Computed values

When zinc-blende SiGe (at a pressure of 3 GPa) is calculated with DFT (r2SCAN), the Poisson's ratio (Voigt–Reuss–Hill average) is 0.223, the speed of sound (longitudinal, polycrystalline) is 6.768 km/s, the transverse acoustic velocity vT in polycrystalline form is 4.041 km/s and the θD from elastic constants is 485.7 K.

Experimentally, FeSi (P213) has a Debye temperature of 520 K. When FeSi (iron monosilicide) (Pm-3m, no. 221) is calculated with DFT (PBEsol), the Poisson's ratio (Voigt–Reuss–Hill average) is 0.294, the speed of sound (longitudinal, polycrystalline) is 7.888 km/s, the transverse acoustic velocity vT in polycrystalline form is 4.257 km/s and the θD from elastic constants is 652.1 K.

We ran HISS on NbCr3C4 (Pm-3m) and found that its Poisson's ratio (Voigt–Reuss–Hill average) is 0.227, its speed of sound (longitudinal, polycrystalline) is 8.969 km/s, its transverse acoustic velocity vT in polycrystalline form is 5.330 km/s and its θD from elastic constants is 822.9 K.

We ran DFT (r2SCAN) on SnS2 (tin(IV) sulfide) (Fd-3m, no. 227) and found that its Poisson's ratio (Voigt–Reuss–Hill average) is 0.230, its speed of sound (longitudinal, polycrystalline) is 4.456 km/s, its transverse acoustic velocity vT in polycrystalline form is 2.640 km/s and its θD from elastic constants is 303.3 K.

We ran DFT (PBEsol) on Mg3Te2Cl2 (I213, no. 199) and found that its Poisson's ratio (Voigt–Reuss–Hill average) is 0.330, its speed of sound (longitudinal, polycrystalline) is 3.706 km/s, its transverse acoustic velocity vT in polycrystalline form is 1.867 km/s and its θD from elastic constants is 214.2 K.

When RbLi2SeCl (I4mm, no. 107) is calculated with DFT (PBEsol) (remark: doubtful: two programs disagree under PBEsol), the Poisson's ratio (Voigt–Reuss–Hill average) is 0.324.

When Gd2La2ON3 (Pm, no. 6) is calculated with DFT (PBEsol), the Poisson's ratio (Voigt–Reuss–Hill average) is 0.255, the speed of sound (longitudinal, polycrystalline) is 5.579 km/s, the transverse acoustic velocity vT in polycrystalline form is 3.201 km/s and the θD from elastic constants is 419.2 K.

When MgYGaSn (Pmmm, no. 47) is calculated with DFT (PBEsol), the Poisson's ratio (Voigt–Reuss–Hill average) is 0.252, the speed of sound (longitudinal, polycrystalline) is 4.425 km/s, the transverse acoustic velocity vT in polycrystalline form is 2.549 km/s and the θD from elastic constants is 301.8 K.